## Ba2PbWO6 (P21/c)
r2SCAN results
net spin moment: 0.00 μB/atom

## magnesium nickel oxide (MgNi$_{3}$O$_{4}$) (Pm$\bar{3}$m)
r2SCAN results
net spin moment: 0.00 μB/atom

## copper cobalt iodide (Cu$_{2}$CoI$_{4}$) (I$\bar{4}$2m)
r2SCAN+U+rVV10 results
net spin moment: 0.00 μB/atom

## lutetium telluride (Lu$_{2}$Te$_{3}$) (R$\bar{3}$m)
r2SCAN+rVV10 results
net spin moment: 0.00 μB/atom